First-principles data

According to PBEsol, a single W adatom on one layer of pseudomorphic W on Ta(110) (remark: not checked against measurements; the added element's arrangement is assumed) has an activation energy for adatom hopping along the easiest direction of 1.208 eV.